Calculated properties

formula	space group	theory	computed VBM–CBM gap [eV]
C₁₁H₂₃N₃OS₂	P-1, No. 2	HSE06 hybrid DFT	4.0
Ag2 Cl6 K1 Y1	R3, No. 146	HSE06 hybrid DFT	4.0